Within PBEsol on r2SCAN geometries, the model's 2 Mo atoms bonded to six Mo and three O in the electrode in a stack of metal-insulator-metal stack (monoclinic HfO2(010), Mo(110) electrodes, O excess of 5.6 atoms/nm²) (remark: atoms' shifts narrowly missed their lab check; one small model of the interface) is found to have a mean initial-state Mo 3d binding-energy shift (relative to the mean line inside the electrode) of 0.67 eV, a lowest initial-state Mo 3d binding-energy shift (relative to the mean line inside the electrode) of 0.63 eV and a highest initial-state Mo 3d binding-energy shift (relative to the mean line inside the electrode) of 0.70 eV.
The model's 2 Mo atoms bonded to nine Mo and one O in the electrode in a stack of amorphous Al2O3 between Mo(110) electrodes was studied in PBEsol on r2SCAN geometries (remark: atoms' shifts narrowly missed their lab check; one small model of the interface; the stack has a lower, rebuilt form), where its mean initial-state Mo 3d binding-energy shift (relative to the mean line inside the electrode) equals 0.13 eV, its lowest initial-state Mo 3d binding-energy shift (relative to the mean line inside the electrode) equals 0.00 eV and its highest initial-state Mo 3d binding-energy shift (relative to the mean line inside the electrode) equals 0.27 eV.
The model's 5 Mo atoms bonded to ten Mo and one O in the electrode in a stack of Mo(110)–amorphous SiO2–Mo(110) junction with O added at an areal density of 1.8 nm⁻² was studied in PBEsol on r2SCAN geometries (remark: atoms' shifts narrowly missed their lab check; one small model of the interface; the stack has a lower, rebuilt form), where its mean initial-state Mo 3d binding-energy shift (relative to the mean line inside the electrode) equals 0.09 eV, its lowest initial-state Mo 3d binding-energy shift (relative to the mean line inside the electrode) equals -0.02 eV and its highest initial-state Mo 3d binding-energy shift (relative to the mean line inside the electrode) equals 0.30 eV.